Calculations on monoclinic InGa₃As₂Sb₂ (space group Pm, no. 6) with GGA-PBEsol yield a unit-cell edge length a of 6.946 Å, a b-axis lattice constant of 4.232 Å, a unit-cell edge length c of 7.325 Å, a density of 5.532 g/cm^3, a mean nearest-neighbour distance of 2.527 Å and a β angle of the conventional unit cell of 90.14 deg.
With r2SCAN+D4, we obtain for cristobalite-type BPO₄ (space group I4̄, no. 82) (under uniaxial strain of +1% in the [100] direction, other dimensions fixed) a calculated bandgap energy of 8.28 eV.